- BaPbO3 (barium metaplumbate) (Imma), uniaxially strained by -1.5% along [100], zero transverse strain: r2SCAN (remark: doubtful: the gap is so narrow that the bands may be inverted) CBM effective mass 0.50 mₑ
- rock salt strontium sulfide (Fm-3m): PBEsol+D3(BJ) CBM effective mass 0.39 mₑ
- senarmontite (antimony(III) oxide), +0.5% equibiaxial strain in (001): r2SCAN+D3(BJ) CBM effective mass 0.57 mₑ
- Pb4CdSeTe4 (R3m): revTPSS CBM effective mass 0.15 mₑ
- TiSiC2 (P6_3mc), -2% equibiaxial strain in (0001): PBE CBM effective mass 0.39 mₑ
- HgZn3S4 (P3m1), +1.5% equibiaxial strain in (0001): LDA CBM effective mass 0.11 mₑ
- SnGeSi4N8 (Pm), [100] axis strained uniaxially by -2.4%: GFN1-xTB (tight binding) CBM effective mass 1.56 mₑ
- BaSrHf2O6 (P4/mmm), +1.6% biaxial strain in the (110) plane, other dimensions held: PBE CBM effective mass 0.47 mₑ
- LaPtSb (F-43m): PBEsol (remark: doubtful: the gap is so narrow that the bands may be inverted) CBM effective mass 0.03 mₑ
- Ba2ZrTiO6 (P4/mmm): PBEsol (remark: doubtful) CBM effective mass 0.66 mₑ
- Hf3Si3N8 (P-6): PBE CBM effective mass 0.43 mₑ
- Li2SiO3 (lithium metasilicate) (Cmc2_1), -2.4% biaxial strain parallel to (100), zero out-of-plane strain: PBE CBM effective mass 0.57 mₑ
- Sr2PbTiO6 (P4/mmm): PBEsol CBM effective mass 0.21 mₑ
- Ca3P4 (Fdd2): r2SCAN (remark: doubtful) CBM effective mass 0.47 mₑ
- Ta3VO10 (Amm2), sheared by +1.5% between the [001] and [100] axes: PBE (remark: doubtful) CBM effective mass 1.78 mₑ
- SnSi5Ge6 (Pmm2): LDA (remark: doubtful: the gap is so narrow that the bands may be inverted) CBM effective mass 0.25 mₑ
- Sr2AlTaO6 (P4/mmm): PBE (remark: doubtful) CBM effective mass 0.42 mₑ
- InAl3O6 (R3), keeping the InGa3O6 lattice: PBEsol CBM effective mass 0.30 mₑ
- SnGe2SiO8 (Imm2), at 4 GPa: r2SCAN CBM effective mass 0.29 mₑ
- SrAs2O6 (P-31m): MS2 CBM effective mass 0.44 mₑ
- Hf3N2O3 (Cmcm), at 8 GPa: PBE CBM effective mass 0.87 mₑ
- Pb2ZrSnO6 (Pmm2): LDA CBM effective mass 0.33 mₑ
- cubic STO, [110] axis strained uniaxially by -2.4%: r2SCAN CBM effective mass 0.59 mₑ; vs lab value: SrTiO3 (Pm-3m): electron mass 1.3 m_e (density-of-states, degenerate n-type, Schottky barrier tunnelling)
- monoclinic indium germanate, at 12 GPa: rSCAN CBM effective mass 0.28 mₑ